Simulation summary

TaCo4Al3 (I4/mmm), (100) surface, 10.2 Å film by HSE12 → total magnetic moment per atom 0.54 Bohr magnetons per atom
As₂BaNiV (I-4m2) by DFT-HSE06 (remark: doubtful) → total magnetic moment per atom 0.20 Bohr magnetons per atom
BaMnP (P4/nmm), (100) surface, 3.8 Å slab by DFT-r2SCAN → total magnetic moment per atom 0.83 Bohr magnetons per atom
CoH₆LaSr (F-43m), (110) surface, 5.1 Å slab by rMS-RPBEl → total magnetic moment per atom 0.22 Bohr magnetons per atom